Computed values

## In2Au2Ni (P-3m1, no. 164)
PET-OMat-S (machine-learned potential) results
remark: without LO-TO splitting
highest zone-center phonon frequency: 148 cm⁻¹

## AlCu2Ca (R-3m, no. 166)
HSE06 results
remark: without LO-TO splitting
highest zone-center phonon frequency: 319 cm⁻¹

## BAlPSb (P-4m2)
PBEsol results
remark: without LO-TO splitting
highest zone-center phonon frequency: 591 cm⁻¹

## ZnCo4Si3 (R3, no. 146)
SevenNet-l3i5 (machine-learned potential) results
remark: without LO-TO splitting
highest zone-center phonon frequency: 404 cm⁻¹

## CoAu2Ga2 (P3m1)
r2SCAN results
remark: doubtful; without LO-TO splitting
highest zone-center phonon frequency: 230 cm⁻¹

## MgZn3SeTe3 (R3m)
PET-MAD-S 1.6+D3(BJ) (machine-learned potential) results
remark: without LO-TO splitting
highest zone-center phonon frequency: 290 cm⁻¹

## Al3Np (Pm-3m, no. 221), +4.5% uniaxial strain along [110], other dimensions held
PBEsol results
remark: not the ground state; without LO-TO splitting
highest zone-center phonon frequency: 267 cm⁻¹

## CoPd2CuSn4 (P3m1)
PET-OMat-S (machine-learned potential) results
remark: without LO-TO splitting
highest zone-center phonon frequency: 223 cm⁻¹

## Y2CoWO6 (R-3)
PET-OMat-S (machine-learned potential) results
remark: without LO-TO splitting
highest zone-center phonon frequency: 703 cm⁻¹

## CH4 (I-43m, no. 217), at 1 GPa
LDA results
remark: without LO-TO splitting
highest zone-center phonon frequency: 3055 cm⁻¹

## PbMgSSe (R3m, no. 160), -1.2% uniaxial strain along [0001]
PBEsol results
remark: without LO-TO splitting
highest zone-center phonon frequency: 231 cm⁻¹

## AgCd2AlS4 (I-42m)
PET-MAD-S 1.6+D3(BJ) (machine-learned potential) results
remark: without LO-TO splitting
highest zone-center phonon frequency: 436 cm⁻¹

## Al6NP4As (P3m1)
PBEsol results
remark: without LO-TO splitting
highest zone-center phonon frequency: 685 cm⁻¹

## CaNaP (F-43m, no. 216)
N12 results
remark: without LO-TO splitting
highest zone-center phonon frequency: 231 cm⁻¹

## MoTl2Br5I (I4mm, no. 107)
SevenNet-l3i5 (machine-learned potential) results
remark: without LO-TO splitting
highest zone-center phonon frequency: 223 cm⁻¹

## Hg3Cd2S2Te3 (Imm2, no. 44)
PET-OMat-S (machine-learned potential) results
remark: without LO-TO splitting
highest zone-center phonon frequency: 171 cm⁻¹